{"compound": "c-BP", "system": "point defect La(B), charge +1, 1 unpaired electron, La relaxed off the site", "method": "r2SCAN", "remark": "rough, as its electronic state depends on the k-points", "La off-centering distance d_off [angstrom]": 0.71}